DFT results

formula, space group, method, minimum over directions of the r2SCAN phonon-limited resistivity ρ at 300 K [μΩ-cm], resistivity ratio of the least conductive to the most conductive direction at the r2SCAN level, r2SCAN electron-phonon resistivity at 77 K in the Ziman approximation [μΩ-cm], r2SCAN phonon-limited TCR at 300 K [% per K], Drude relaxation time at 300 K (r2SCAN) [fs], r2SCAN plasma frequency [eV]
Y2AlGe2, "Immm, #71", r²SCAN, 17.01, 2.87, 4.11, 0.364, 8.9, 4.44